Simulation summary

Formula & Symmetry & Theory & Average K vibrational frequency ω$_{av}$ [cm^-1] & Average Ni vibrational frequency ω$_{av}$ [cm^-1] & Average Ga vibrational frequency ω$_{av}$ [cm^-1] & Average H vibrational frequency ω$_{av}$ [cm^-1] & Average P vibrational frequency ω$_{av}$ [cm^-1] & Average O vibrational frequency ω$_{av}$ [cm^-1] \\
\hline
KNiGa2(PO4)3·2H2O & C2/c & r2SCAN+U & 79 & 210 & 251 & 1706 & 649 & 508 \\